* NbW2MoTe8 (niobium tungsten molybdenum telluride) (P3m1), Al-for-W substitution (Al_{W}) (site 1 of 2), 1 out of 6: r2SCAN+rVV10 average DOS within approximately ±0.4 eV of the Fermi level 0.482 states/eV per atom
* intermetallic SrRhAuGa2 (P4/nmm), neutral Ga antisite on the Sr site (Ga_{Sr}), 30-site supercell: HSE06 average DOS within approximately ±0.4 eV of the Fermi level 0.339 states/eV per atom
* W4Ge3Si5 (Amm2): r2SCAN average DOS within approximately ±0.4 eV of the Fermi level 0.142 states/eV per atom
* BaLaSb (barium lanthanum antimonide) (I4/mmm): r2SCAN average DOS within approximately ±0.4 eV of the Fermi level 1.054 states/eV per atom, G_H 16.61 GPa, VRH-averaged elastic modulus E 42.91 GPa, stiffness matrix element C11 56.92 GPa, stiffness matrix element C12 17.30 GPa, stiffness matrix element C13 24.57 GPa
* HfAs (hafnium arsenide) (R3m), neutral As vacancy defect (v_{As}) (site 2 of 2), 28-site supercell: WC average DOS within approximately ±0.4 eV of the Fermi level 0.375 states/eV per atom
* Y2NiGe3 (yttrium nickel germanide) (P6/mmm), neutral Ge vacancy defect (v_{Ge}), 24-site supercell: SOGGA average DOS within approximately ±0.4 eV of the Fermi level 0.488 states/eV per atom
* Y4BiTe3 (yttrium bismuth telluride) (Cmmm), neutral Te antisite on the Bi site (Te_{Bi}), 32-site supercell: r2SCAN average DOS within approximately ±0.4 eV of the Fermi level 0.535 states/eV per atom
* intermetallic Sr2Ca3Zn2 (P-1), neutral Sr antisite on the Ca site (Sr_{Ca}) (3-fold site), 35-site supercell: HSE06 average DOS within approximately ±0.4 eV of the Fermi level 0.897 states/eV per atom